First-principles data

compound  symmetry  case  functional  result
WMoSeTe₂S  P3m1  (0001) biaxial strain, ε_∥ = +1.5%, ε_⊥ = 0  HSE06  calculated energy gap 0.73 eV
CsCl-type MgPd  -  -  EAM (force field)  C11 93.07 GPa; C12 102.1 GPa; C44 72.29 GPa